Simulation summary

1. the gas-phase silylation WBr5 + SiHCl3 → W(SiCl3)Br4 + HBr: ωB97M-V//ωB97X-D3(BJ) Eckart transmission coefficient for the highest-energy transition state at 100 °C 1.4, Eckart transmission coefficient for the highest-energy transition state at 200 °C 1.2, Eckart transmission coefficient for the highest-energy transition state at 300 °C 1.1, Eckart transmission coefficient for the highest-energy transition state at 400 °C 1.1